DFT results

B2GP-PLYP-D3(BJ)//ωB97X-D3(BJ) run on gas-phase dissociative electron attachment e⁻ + GeMe3(tBu) → GeMe3 + tBu⁻ (remark: not checked against measurements) finished: reaction threshold energy from thermochemistry at 0 K = 3.25 eV
PBE0-D3(BJ)//ωB97X-D3(BJ) run on the gas-phase ion-pair formation e⁻ + ZnEt(vinyl) → ZnEt⁺ + C2H3⁻ + e⁻ (remark: not checked against measurements) finished: reaction threshold energy from thermochemistry at 0 K = 9.72 eV
B2GP-PLYP-D3(BJ)//ωB97X-D3(BJ) run on gas-phase DI process e⁻ + Mo(CO)2(PF3) → 2e⁻ + Mo(CO)2⁺ + PF3 (remark: not checked against measurements) finished: reaction threshold energy from thermochemistry at 0 K = 9.81 eV
r2SCAN-D4//ωB97X-D3(BJ) run on the gas-phase dissociative ionization e⁻ + InF2(OH) → InF2 + OH⁺ + 2 e⁻ (remark: not checked against measurements) finished: reaction threshold energy from thermochemistry at 0 K = 16.23 eV
PBE0-D3(BJ)//ωB97X-D3(BJ) run on SiCl3SiHCl + Cl⁺ + 2e⁻ channel in the electron ionization of gas-phase Si2HCl5, parent molecule: pentachlorodisilane (remark: not checked against measurements) finished: reaction threshold energy from thermochemistry at 0 K = 17.46 eV
CCSD(T)//ωB97X-D3(BJ) run on the gas-phase dissociative electron attachment e⁻ + BH(NH2) → BH⁻ + NH2 (remark: not checked against measurements) finished: reaction threshold energy from thermochemistry at 0 K = 4.79 eV
B2GP-PLYP-D3(BJ)//ωB97X-D3(BJ) run on gas-phase dissociative attachment (e + Si(SiCl3)Cl → SiCl3⁻ + SiCl) (remark: not checked against measurements) finished: reaction threshold energy from thermochemistry at 0 K = -0.31 eV
PBE0-D3(BJ)//ωB97X-D3(BJ) run on gas-phase dissociative electron attachment e⁻ + Ta(NtBu)Cl → TaCl + NtBu⁻ (remark: not checked against measurements; includes a large, rough spin-orbit shift; a ground state's spin is unsure) finished: reaction threshold energy from thermochemistry at 0 K = 5.77 eV
PBE0-D3(BJ)//ωB97X-D3(BJ) run on dissociative electron attachment to gas-phase AgCl(C2H4) producing AgCl⁻ and C2H4 (remark: not checked against measurements) finished: reaction threshold energy from thermochemistry at 0 K = -0.38 eV
B2GP-PLYP-D3(BJ)//ωB97X-D3(BJ) run on dissociative electron attachment to gas-phase AlCl2(NH2) yielding AlCl(NH2)⁻ + Cl (remark: not checked against measurements) finished: reaction threshold energy from thermochemistry at 0 K = 3.42 eV
CCSD(T)//ωB97X-D3(BJ) run on the gas-phase ion-pair formation e⁻ + MoOCl(NMe2) → MoOCl⁻ + NMe2⁺ + e⁻ (remark: not checked against measurements; some of this molecule's thresholds have a large triples correction; a ground state's spin is unsure; the ion is taken intact, though it has a lower isomer) finished: reaction threshold energy from thermochemistry at 0 K = 10.83 eV
PBE0-D3(BJ)//ωB97X-D3(BJ) run on reaction Rh(NH2)(g) + e⁻ → Rh(g) + NH2⁺(g) + 2e⁻ (remark: not checked against measurements; a ground state's spin is unsure; an atom's spin-orbit lowering may be too small) finished: reaction threshold energy from thermochemistry at 0 K = 13.60 eV
r2SCAN-D4//ωB97X-D3(BJ) run on loss of Cl⁻ from CrOCl4 on gas-phase electron attachment to leave neutral CrOCl3 (remark: not checked against measurements) finished: reaction threshold energy from thermochemistry at 0 K = -2.80 eV
CCSD(T)//ωB97X-D3(BJ) run on gas-phase dissociative electron attachment e⁻ + HfF3(NMe2) → HfF2(NMe2)⁻ + F (remark: not checked against measurements) finished: reaction threshold energy from thermochemistry at 0 K = 6.03 eV
B2GP-PLYP-D3(BJ)//ωB97X-D3(BJ) run on dissociative electron attachment to gas-phase NbO2F yielding NbOF⁻ + O (remark: not checked against measurements; a ground state's spin is unsure) finished: reaction threshold energy from thermochemistry at 0 K = 5.61 eV
r2SCAN-D4//ωB97X-D3(BJ) run on gas-phase ion-pair formation e⁻ + HfCl2(NEtMe) → HfCl(NEtMe)⁺ (rearranged) + Cl⁻ + e⁻ (remark: not checked against measurements) finished: reaction threshold energy from thermochemistry at 0 K = 7.80 eV